Calculations on the insertion of AlH into FH2Si-NH2 with r²SCAN (PySCF, basis: jun-cc-pV(Q+d)Z) yield a binding energy of the complex of 73.10 kJ/mol.
Calculations on S migrating along Si²⁺–O–Si³⁺ at the Si(110)/SiO2 interface (model C, across site 28, Si–O–Si angle of 144°) with r²SCAN (VASP, relaxed, force limit: 0.015, mesh: 4) yield a formation energy relative to the atom in crystalline Si of 0.5 eV.
With BEEF-vdW (VASP, free layers: 2, k points: 12, layers: 4), we obtain for O2 on 1 ML Ru/Re(0001) at an oxygen coverage of 3/4 ML a O2 dissociation barrier of 0.40 eV, a O2 dissociative adsorption energy of -2.98 eV and a work function before O2 arrives of 6.55 eV.
With kinetic Monte Carlo on r²SCAN (VASP), we obtain for O/Pt(1 ML)/Ru(0001) (1000 L O2 dosed at 400 K) an oxygen coverage of 0.00 ML.
Calculations on O/Mo(1 ML)/W(110) (30 L O2 dosed at 450 K) with the mean of r²SCAN and BEEF-vdW yield an adsorption energy of the last O atoms of -3.65 eV and a mean O adsorption energy of -3.97 eV.
Calculations on oxygen on a monolayer of Rh on Os on Pt(111) at +2% strain with HSE06 (VASP, free layers: 2, layers: 4) yield a O adsorption energy at 1/4 ML of -1.74 eV, a O adsorption energy from 1/4 to 1/2 ML of -1.38 eV and a change in work function at 1/4 ML of 1.13 eV.
Calculations on oxygen on Ru(0001) at +0.5% strain with the mean of r²SCAN and BEEF-vdW yield a O adsorption energy from 1/2 to 1 ML of -1.71 eV and an energy of swapping the top two layers under oxygen of 0.00 eV/atom.
Calculations on substitutional S on Ge site 7 (3 Ti, 2 Ge and 1 Si neighbors) in plane 1 of the amorphous Ti0.50(Si,Ge)0.50/Si0.5Ge0.5 contact (wide sample 3) with r²SCAN yield a volume added by the dopant of 3.32 Å³, an energy left once the dopant is taken out of 0.0010 eV and a volume change left once the dopant is taken out, in size of 0.26 Å³.
Calculations on Se hopping along Si⁰-Si²⁺-O at a Si(001)/SiO2 interface, model B (entry 21: Si-Si 2.35 Å, Si-O-Si 142°) at -1.5% strain with HSE06 (VASP, on a learned potential's structure, cutoff ev: 600, fock grid: Normal, mesh: 3, spin orbit: False) yield an energy change in the hop of 2.73 eV.
Calculations on C hopping along NH(for O)-Si⁴⁺-O at a Si(110)/SiO2 interface, model A (around 17: Si-O-Si 135° and 117°) at -3.5% strain with HSE yield a formation energy relative to the atom in crystalline Si of 3.27 eV and an energy change in the hop of 1.83 eV.
With LDA (Quantum ESPRESSO, on a learned potential's structure, mesh ang: 45), we obtain for a Σ = 13 (510) boundary in molybdenum a boundary energy of 1.931 J/m².
Calculations on sample 4 of the junction between amorphous Ti0.50Si0.50 and the underlying Si with one B atom in an interstice of the film (site 2, coordination shell of 1 Ti and 2 Si) with r²SCAN yield a volume added by the dopant of 15.2 Å³, an energy left once the dopant is taken out of 0.00055 eV and a volume change left once the dopant is taken out, in size of 0.22 Å³.